* ordered Sn0.2Si0.8 (space group Cm): GFN1-xTB (tight binding) volume per atom 23.6 Å³/atom
* Zr2SnO3 (space group P-6m2): DFT (PBE) (remark: doubtful: it relaxed to a cell whose proportions differ from the given one's by over 8%) volume per atom 17.3 Å³/atom
* MgCd2SnS4 (space group P3m1): r2SCAN meta-GGA electron effective mass 0.80 m_0
* CoSiH3 (space group Cmcm), at 4 GPa: rVV10 calculated E_g 0.00 eV
* CuSn2ZnO4 (space group Imm2), at 3 GPa: rev-vdW-DF2 magnetic moment per atom 0.07 μB per atom
* α-quartz SiO2 (space group P3_221): RPBE (remark: doubtful: it includes the strain energy of another functional's geometry) total energy with respect to the rutile-type structure -219.1 meV atom⁻¹
* ordered CdS0.5Se0.5 (space group R3m), 50% unlike-species pairs, R3m ordering: Stillinger-Weber (force field) volume per atom 26.2 Å³/atom
* Pt2VPdGe2Si2 (space group Pm): DFT (PBE) magnetic moment per atom 0.16 μB per atom